{"formula": "Ga2 In3 N5", "sg": "No. 160", "case": "neutral N self-interstitial (N_i), cell size N_atoms = 30", "xc": "TPSSh", "remark": "doubtful: the moment doesn't fit the electron count, so bands are partly filled on this k-mesh", "M_tot per cell [Bohr magnetons]": 1.5, "max. atomic spin moment ms [Bohr magnetons]": 0.488}